Computed values

With r²SCAN, we obtain for indium yttrium gallium silicide (In2Y6Ga3Si) (I4mm, no. 107) a density of states N(E) averaged over approximately EF ± 0.4 eV of 0.622 states/eV per atom.

With LDA (VWN), we obtain for ZrTa3Ge4Te4 (I4mm) a density of states N(E) averaged over approximately EF ± 0.4 eV of 0.434 states/eV per atom.

With PBEsol, we obtain for CaMo2O5 (Pmmn) (on the lattice of CaV2O5) a density of states N(E) averaged over approximately EF ± 0.4 eV of 0.555 states/eV per atom.

With r2SCAN-L, we obtain for magnesium aluminum boride (MgAlB4) (P6/mmm, no. 191) (superlattice, 1/1 stacking) a density of states N(E) averaged over approximately EF ± 0.4 eV of 0.110 states/eV per atom.

With PBEsol, we obtain for AlIn2Se2S2 (C2/m, no. 12) a density of states N(E) averaged over approximately EF ± 0.4 eV of 0.214 states/eV per atom, a Hill-averaged shear modulus GH of 30.32 GPa, a Young's modulus (Voigt–Reuss–Hill average) of 76.65 GPa, a frequency of the highest optical mode at Γ in the computed cell of 272.2 cm⁻¹, an alloy formation enthalpy from the C2/m parent compounds In3Se2S2 and Al3Se2S2 of 32.25 meV atom⁻¹ and a polycrystalline Poisson's ratio ν (Hill average) of 0.264.

Calculations on HfZrSn2Se4Te4 (C2/m, no. 12) with HISS yield a density of states N(E) averaged over approximately EF ± 0.4 eV of 0.107 states/eV per atom.

Calculations on ZrV5Au2 intermetallic (P-4m2, no. 115) with SCAN+rVV10 yield a density of states N(E) averaged over approximately EF ± 0.4 eV of 1.218 states/eV per atom.

Calculations on V2Co3Al (P4/mmm) with r²SCAN yield a density of states N(E) averaged over approximately EF ± 0.4 eV of 0.569 states/eV per atom, a degree of spin polarisation around EF of 80.04 %, a frequency of the highest optical mode at Γ in the computed cell of 351.0 cm⁻¹ and a maximum local spin moment of 1.534 μ_B.

With r²SCAN, we obtain for La4Pt4MgCd intermetallic (C2/m, no. 12) a density of states N(E) averaged over approximately EF ± 0.4 eV of 0.657 states/eV per atom, a frequency of the highest optical mode at Γ in the computed cell of 273.8 cm⁻¹ and an alloy formation enthalpy from the Immm parent compounds La2Pt2Mg and La2Pt2Cd of -4.111 meV atom⁻¹.

Calculations on A15 Nb3Pt (Pm-3n, no. 223) with MS1 yield a density of states N(E) averaged over approximately EF ± 0.4 eV of 1.055 states/eV per atom.

Calculations on PdAuZn10 (C2/m) with r²SCAN yield a density of states N(E) averaged over approximately EF ± 0.4 eV of 0.210 states/eV per atom.

Calculations on Cd6STe5 (P-3m1, no. 164) with MN15-L (remark: doubtful) yield a density of states N(E) averaged over approximately EF ± 0.4 eV of 0.298 states/eV per atom.